Formula; Space group; Method; Result
HfMgF6; Fm-3m; r²SCAN shifted to the HSE06 gap; "E_onset (direct absorption, α = 10/μm) 10.10 eV; linear absorption coefficient (direct transitions, 589 nm) 0.00 per μm; ideal solar cell efficiency for a 0.5 μm thick absorber with direct absorption only 0.0 %"
YAg6O8Cl; Fm-3m; DFT (r2SCAN); "λ_dip (reflectance) 610 nm; reflectance at the dip 19 %"